1. C2MnO6Zn (space group R-3): r2SCAN+U shifted to the HSE06 gap static index of refraction (electronic only) 1.76, optical permittivity ε_opt 3.08, RI at 589 nm 1.78, long-wavelength Δn 0.205, 589 nm birefringence 0.216, Abbe's number 53
2. Yb2YSbO6 (space group P21/c): r2SCAN reflectivity for light of wavelength 450 nm 10 %, reflectivity for light of wavelength 550 nm 20 %, reflectivity for light of wavelength 633 nm 18 %, reflectivity for light of wavelength 650 nm 17 %